Within DFT-PBEsol, CaPb2P2 (P-3m1) is found to have a heat of formation of -0.48 eV/atom.